DFT results

Ag1 Mg5 Rh1 [P4/mmm], Ru-for-Rh substitution, 1 in 4 | DFT-HSE06 | density of states within about 0.4 eV of the Fermi level 0.337 states/eV per atom
Ge1 Sc3 Te2 [C2/c], Ni-for-Ge substitution, 1 in 6 | DFT-PBEsol | density of states within about 0.4 eV of the Fermi level 0.427 states/eV per atom
Fe3Ge [Pm-3m], Pd substituting for Ge, 1 in 8 | DFT-PBEsol | density of states within about 0.4 eV of the Fermi level 0.792 states/eV per atom | spin polarisation near the Fermi level -37.85 % | largest spin moment on one atom 2.280 μB
Sn4 Ta1 Ti1 [I4/mcm], neutral Sn self-interstitial, 24-atom cell | DFT-PBEsol | density of states within about 0.4 eV of the Fermi level 0.548 states/eV per atom
F5 Pd2 [P-1], neutral Pd-site vacancy (site 2 of 2), 28-atom cell | DFT-PBEsol | density of states within about 0.4 eV of the Fermi level 0.477 states/eV per atom
As3 Mg4 [I-43d], Pb-for-Mg substitution, 1 in 16 | r²SCAN+rVV10 | density of states within about 0.4 eV of the Fermi level 0.469 states/eV per atom
Cr1 Pd6 V1 [P4/mmm], neutral Cr-site vacancy, 32-atom cell | DFT-r2SCAN | density of states within about 0.4 eV of the Fermi level 0.972 states/eV per atom | spin polarisation near the Fermi level 38.06 % | net spin moment of the cell 11.16 μB | largest spin moment on one atom 3.463 μB
As4 Au4 Bi3 Pd4 Sb1 Sr4 [I4mm] | r²SCAN+SOC | density of states within about 0.4 eV of the Fermi level 0.412 states/eV per atom
tau-MnAl [P4/mmm], Fe substituting for Mn, 1 in 16 | DFT-PBEsol (remark: doubtful: it relaxed to a cell whose proportions differ from the given one's by over 8%) | density of states within about 0.4 eV of the Fermi level 0.603 states/eV per atom | spin polarisation near the Fermi level -43.33 % | net spin moment of the cell 35.29 μB | largest spin moment on one atom 2.318 μB
D88 Zr5Si3 | MS-B86bl | density of states within about 0.4 eV of the Fermi level 0.505 states/eV per atom
Mg2 Pd9 Ti1 [P4/mmm], neutral Ti on the Pd site (site 1 of 4), 48-atom cell | DFT-HSE06 | density of states within about 0.4 eV of the Fermi level 0.444 states/eV per atom
Cu1 Pt2 [P3m1], neutral Cu-site vacancy (next to 5 Cu and 7 Pt), 36-atom cell | DFT-PBEsol | density of states within about 0.4 eV of the Fermi level 0.855 states/eV per atom